We ran DFT-HSE06 on substitutional silicon on the antimony site (Si_Sb) in Al₄Sb₃As (P-43m) (atomically ordered alloy) and found that its d_min(Si–Al), q = 0 is 2.46 Å and its off-center displacement of Si (charge state 0) is 0.04 Å. We ran DFT-HSE06 on silicon at an interstitial site (Siᵢ) in InAl₃As₄ (P-43m) (atomically ordered alloy) and found that its d_min(Si–Al), q = +2 is 2.66 Å, its d_min(Si–Al), q = 0 is 2.31 Å and its d_min(Si–Al), q = -2 is 2.35 Å. When substitutional silicon on the antimony site (Si_Sb) in Al₈SbAs₇ (F-43m) (atomically ordered alloy) is calculated with DFT-HSE06, the d_min(Si–Al), q = 0 is 2.41 Å, the off-center displacement of Si (charge state 0) is 0.05 Å, the d_min(Si–Al), q = -1 is 2.39 Å and the off-center displacement of Si (charge state -1) is 0.01 Å.